r2SCAN predicts that the 193Ir nuclear gamma resonance (NGR) spectrum of Rh4IrIn5 (space group P4/mmm) has a quadrupole splitting (Ir) of 0.60 mm/s, a field gradient Vzz (Ir) of 3.92 ×10²¹ V/m² and a field gradient's asymmetry (Ir) of 0.00.
r2SCAN gives the 197Au nuclear gamma resonance (NGR) spectrum of Ag5Au2Ge (space group Pbam) a quadrupole splitting (Au) of -0.50 mm/s, a field gradient Vzz (Au) of -4.68 ×10²¹ V/m² and a field gradient's asymmetry (Au) of 0.24.
r2SCAN predicts that the 193Ir Mössbauer spectrum of TaNiRuIr (space group Pmmm) has a quadrupole splitting (Ir) of 2.04 mm/s, a field gradient Vzz (Ir) of 12.9 ×10²¹ V/m² and a field gradient's asymmetry (Ir) of 0.41.
r2SCAN predicts that the 193Ir nuclear gamma resonance (NGR) spectrum of V4Cr3Ir (space group P4/mmm) has a quadrupole splitting (Ir) of 0.60 mm/s, a field gradient Vzz (Ir) of 3.88 ×10²¹ V/m² and a field gradient's asymmetry (Ir) of 0.00.
r2SCAN gives the 193Ir nuclear gamma resonance (NGR) spectrum of Ti3IrAl2C (space group Fd-3m) a quadrupole splitting (Ir) of 2.32 mm/s, a field gradient Vzz (Ir) of 15.1 ×10²¹ V/m² and a field gradient's asymmetry (Ir) of 0.00.
r2SCAN predicts that the 197Au Mössbauer spectrum of Ti2AuIn (space group Pmmn) has a quadrupole splitting (Au) of -0.98 mm/s, a field gradient Vzz (Au) of -8.35 ×10²¹ V/m² and a field gradient's asymmetry (Au) of 0.83.
r2SCAN predicts that the 197Au Mössbauer spectrum of BaAgAu2Zn2 (space group P-3m1) has a quadrupole splitting (Au) of 1.91 mm/s, a field gradient Vzz (Au) of 18.0 ×10²¹ V/m² and a field gradient's asymmetry (Au) of 0.00.
r2SCAN gives the 197Au nuclear gamma resonance (NGR) spectrum of Ca3Au2Ga (space group P4/mmm) a quadrupole splitting (Au) of -0.33 mm/s, a field gradient Vzz (Au) of -3.09 ×10²¹ V/m² and a field gradient's asymmetry (Au) of 0.00.
r2SCAN predicts that the 197Au nuclear gamma resonance (NGR) spectrum of CeAuSn (space group P6_3mc) has a quadrupole splitting (Au) of 1.04 mm/s, a field gradient Vzz (Au) of 9.78 ×10²¹ V/m² and a field gradient's asymmetry (Au) of 0.00.
r²SCAN+rVV10 gives the 197Au nuclear gamma resonance (NGR) spectrum of Tl2BiAuCl6 (space group P1) a quadrupole splitting (Au) of -3.66 mm/s, a field gradient Vzz (Au) of -34.2 ×10²¹ V/m² and a field gradient's asymmetry (Au) of 0.20.
r2SCAN predicts that the 193Ir nuclear gamma resonance (NGR) spectrum of MgTiIr2 (space group P4/mmm) has a quadrupole splitting (Ir) of -1.00 mm/s, a field gradient Vzz (Ir) of -6.47 ×10²¹ V/m² and a field gradient's asymmetry (Ir) of 0.00.
r2SCAN predicts that the 197Au Mössbauer spectrum of Ag2AuGa (space group P4/mmm) has a quadrupole splitting (Au) of -1.13 mm/s, a field gradient Vzz (Au) of -10.6 ×10²¹ V/m² and a field gradient's asymmetry (Au) of 0.00.